Simulation summary

1. CsKMnCl4Br2 in I-4m2: r2SCAN energy of formation -1.65 eV/atom
2. NaAlS2 in I-42d: MS2 (remark: doubtful: it includes the strain energy of another functional's geometry) energy of formation -1.36 eV/atom
3. Ba2SrY3Ag3Sn3 in Imm2: OFR2 (remark: doubtful: it includes the strain energy of another functional's geometry) energy of formation -0.45 eV/atom
4. DyCu2Si2 in I4/mmm: PET-OMat-S (machine-learned potential) energy of formation -0.60 eV/atom
5. CaPd2Sn2 in I4/mmm: LDA (remark: doubtful: it includes the strain energy of another functional's geometry) energy of formation -0.67 eV/atom
6. Cu2In3Sn in Cmmm: PET-OMAD-S (machine-learned potential) energy of formation 0.18 eV/atom
7. CdGa2 in I4/mmm: BEEF-vdW energy of formation 0.04 eV/atom
8. GaAlNSb in P3m1: PET-OMAD-S (machine-learned potential) energy of formation -0.14 eV/atom
9. Re4Fe2PtCo3 in P4mm: r2SCAN-L (remark: doubtful: it includes the strain energy of another functional's geometry) energy of formation 0.18 eV/atom
10. Ca3RhO6 in Fm-3m: PBEsol energy of formation -1.94 eV/atom
11. In2SnSi3O11 in P1: rev-vdW-DF2 energy of formation -2.20 eV/atom
12. Cd5ZnS5Se in Cm: PBEsol energy of formation -0.63 eV/atom
13. Sn3PtS8 in P-3m1: HSE06+D3(BJ) (remark: doubtful: it includes the strain energy of another functional's geometry) energy of formation -0.56 eV/atom
14. CrTi2HfC2N2 in Cm, Cm order with 29% unlike pairs: PET-OMat-S (machine-learned potential) energy of formation -1.04 eV/atom
15. UPt2Si2 in I4/mmm: PBEsol energy of formation -0.71 eV/atom
16. MgInSnPb in P4mm: WC (remark: doubtful: it includes the strain energy of another functional's geometry) energy of formation -0.06 eV/atom